Computed values

Calculations on gaseous SiH2I2 (name: diiodosilane) with G0W0@ωB97X-D3(BJ)//ωB97X-D3(BJ) (remark: not checked against measurements) yield an ionisation energy of occupied level 8, counted from the highest, degenerate levels grouped of 21.2 eV and an ionisation energy of occupied level 9, counted from the highest, degenerate levels grouped of 22.2 eV. Calculations on gaseous In(SH)3 (name: tris(sulfanyl)indium) with G0W0@ωB97X-D3(BJ)//ωB97X-D3(BJ) (remark: not checked against measurements) yield an ionisation energy of occupied level 8, counted from the highest, degenerate levels grouped of 22.6 eV, an ionisation energy of occupied level 9, counted from the highest, degenerate levels grouped of 25.3 eV and an ionisation energy of occupied level 10, counted from the highest, degenerate levels grouped of 25.4 eV. With G0W0@ωB97X-D3(BJ)//ωB97X-D3(BJ), we obtain for gaseous IF7 (name: iodine heptafluoride) (remark: not checked against measurements) an ionisation energy of occupied level 8, counted from the highest, degenerate levels grouped of 21.1 eV, an ionisation energy of occupied level 9, counted from the highest, degenerate levels grouped of 21.7 eV, an ionisation energy of occupied level 10, counted from the highest, degenerate levels grouped of 26.6 eV, an ionisation energy of occupied level 11, counted from the highest, degenerate levels grouped of 37.2 eV, an ionisation energy of occupied level 12, counted from the highest, degenerate levels grouped of 38.8 eV and an ionisation energy of occupied level 13, counted from the highest, degenerate levels grouped of 40.0 eV. Calculations on gaseous SbH2(SMe) (name: dihydrido(methanethiolato)antimony) with G0W0@ωB97X-D3(BJ)//ωB97X-D3(BJ) (remark: not checked against measurements) yield an ionisation energy of occupied level 8, counted from the highest, degenerate levels grouped of 20.6 eV and an ionisation energy of occupied level 9, counted from the highest, degenerate levels grouped of 24.2 eV.